{"formula": "intermetallic Mg₁₄YSc", "sg": "P4/mmm", "case": "neutral interstitial O, 64-atom supercell", "xc": "r2SCAN", "average DOS within approximately ±0.4 eV of the Fermi level [states/eV per atom]": 0.477}
{"formula": "intermetallic YSc₄", "sg": "I4/mmm", "xc": "HISS", "average DOS within approximately ±0.4 eV of the Fermi level [states/eV per atom]": 1.378}
{"formula": "vanadium iron germanide (V₄FeGe₃)", "sg": "C2/c", "case": "Os-for-Fe substitution, on 1 of 4 sublattice sites", "xc": "r2SCAN", "remark": "doubtful", "average DOS within approximately ±0.4 eV of the Fermi level [states/eV per atom]": 0.719, "maximum spin magnetic moment on a single atom [μ_B]": 2.657}
{"formula": "La₃NPBi", "sg": "P2₁/m", "case": "neutral La vacancy (5-fold site), 24-atom supercell", "xc": "HSE06", "average DOS within approximately ±0.4 eV of the Fermi level [states/eV per atom]": 0.397}
{"formula": "MnIrPt2", "sg": "P4/mmm", "case": "Cu substituting for Ir, 1 in 8", "xc": "HISS", "average DOS within approximately ±0.4 eV of the Fermi level [states/eV per atom]": 0.468, "spin polarization ratio near the Fermi energy [%]": 0.86, "total spin magnetic moment of the cell [μ_B]": 1.258, "maximum spin magnetic moment on a single atom [μ_B]": 4.429}
{"formula": "Zr4P3S", "sg": "R-3m", "case": "neutral P-on-S antisite, 32-atom cell", "xc": "HSEsol", "average DOS within approximately ±0.4 eV of the Fermi level [states/eV per atom]": 0.362}
{"formula": "Ta₂CS₂", "case": "free-standing 2D crystal", "xc": "rev-vdW-DF2", "average DOS within approximately ±0.4 eV of the Fermi level [states/eV per atom]": 0.271}
{"formula": "LaYSeS", "sg": "R3m", "xc": "GAM", "average DOS within approximately ±0.4 eV of the Fermi level [states/eV per atom]": 0.728}
{"formula": "CaTi2Ir3", "sg": "P4/mmm", "case": "neutral Ca interstitial, 54-atom cell", "xc": "rMS-RPBEl", "remark": "doubtful", "average DOS within approximately ±0.4 eV of the Fermi level [states/eV per atom]": 0.498}
{"formula": "intermetallic La₂ScPt₄Al₃", "sg": "C222", "case": "Ge-for-Al substitution (4-fold site), on 1 of 9 sublattice sites", "xc": "r2SCAN", "average DOS within approximately ±0.4 eV of the Fermi level [states/eV per atom]": 0.661}
{"formula": "Sc4BiAs2", "sg": "P21/m", "case": "Pb substituting for Bi, 1 in 4", "xc": "r2SCAN", "average DOS within approximately ±0.4 eV of the Fermi level [states/eV per atom]": 0.586}
{"formula": "palladium telluride (PdTe₂)", "sg": "P3̄m1", "xc": "M11-L", "average DOS within approximately ±0.4 eV of the Fermi level [states/eV per atom]": 0.447}